Simulation summary

crystal	symmetry	system	method	remark	WF shift vs. the pristine surface [eV]
Cu	Fm-3m	Si atom adsorption on the (100) surface, unreconstructed vicinal (9 -1 1) surface, steps along [011], 11.4 Å terraces, one Si per 7.6 Å of step, Si at the step bonded to 2 step-foot, 2 terrace and 1 step-edge Cu	DFT-PBEsol	converged only to about 0.04 eV	0.07
Ir	Fm-3m	Ru solute atom at the (111) surface, unreconstructed stepped (332) surface, 12.5 Å wide terraces, close-packed B steps with triangular microfacets, one first-layer Ir at the terrace center replaced by Ru every 8.1 Å parallel to the step	DFT-PBEsol	converged only to about 0.04 eV	0.15
Mo	Im-3m	S atom adsorption on the (110) surface, unreconstructed vicinal (5 4 -1) face with terraces 11.5 Å across, ledges along [1-11] decorated with one S per 8.1 Å, each binding to 2 edge-row Mo and 1 terrace Mo	DFT-PBEsol	converged only to about 0.04 eV	0.23